formula; symmetry; system; theory; result
Al2CoMn; P4/mmm, No. 123; +2.4% (110) biaxial strain; DFT (PBEsol); "mean density of states in a window of roughly ±0.2 eV centred on EF 0.719 states/eV per atom; Fermi velocity averaged over the Fermi surface 2.696 10⁵ m/s; spin polarization near EF -68.60 %; largest local spin magnetic moment μ_spin 1.667 μ_B; energy difference ΔE with respect to the unstrained lattice 11.17 meV per atom; average in-plane normal stress (+ tensile, − compressive) 5.577 GPa"
VSe2; P-3m1, No. 164; -; DFT-LDA; "mean density of states in a window of roughly ±0.2 eV centred on EF 0.802 states/eV per atom; Fermi velocity averaged over the Fermi surface 3.042 10⁵ m/s; largest local spin magnetic moment μ_spin 0.000 μ_B"